At the GGA-PBEsol level, chalcopyrite GaP<sub>0.5</sub>As<sub>0.5</sub> shows a bulk modulus of 77 GPa.
At the GFN1-xTB (tight binding) level, monoclinic ZrGeSi<sub>4</sub>N<sub>8</sub> in Pm, monoclinic (remark: doubtful: it relaxed to a cell whose proportions differ from the given one's by over 8%) shows a bulk modulus of 136 GPa.
According to SevenNet-0 (machine-learned potential), rhombohedral GaInSc<sub>3</sub>N<sub>5</sub> in R3m, rhombohedral has a bulk modulus of 188 GPa.
According to PET-MAD-S 1.6 (machine-learned potential), monoclinic GaAl<sub>5</sub>P<sub>2</sub>As<sub>3</sub>Sb in Cm, monoclinic has a bulk modulus of 68 GPa.
At the MACE-MPA-0 (machine-learned potential) level, triclinic SnZn<sub>4</sub>GeSi<sub>2</sub>N<sub>8</sub> in P1, triclinic shows a bulk modulus of 167 GPa.
According to revPBE+D3(BJ), tetragonal ordered InSb<sub>0.5</sub>P<sub>0.5</sub> in P-4m2, tetragonal has a bulk modulus of 53 GPa.
At the PET-OMAD-S (machine-learned potential) level, monoclinic ordered Hf<sub>0.5</sub>Zr<sub>0.5</sub>Au<sub>2</sub> in C2/m, monoclinic shows a bulk modulus of 158 GPa.
At the PET-OMAD-S (machine-learned potential) level, trigonal VNbTaN<sub>3</sub> in P3m1, trigonal shows a bulk modulus of 309 GPa.